Calculated properties

Task: estimate the r2SCAN result for an O atom (bonded to 1 In and 3 Zn; 2.88 Å from the defect) at an O vacancy (charge +2; the missing O was bonded to 1 In, 1 Ga and 1 Zn; nearest metals Zn at 2.2 Å, Ga at 2.5 Å, In at 2.7 Å, Ga at 3.2 Å and In at 3.4 Å) in a-InGaZnO4 model prepared by cooling at 3 K/ps (remark: such values missed their lab check; a learned potential made the glass).
Answer: electric quadrupole coupling constant C_Q of the O-17 nucleus -2.57 MHz and asymmetry parameter of the nuclear quadrupole interaction 0.56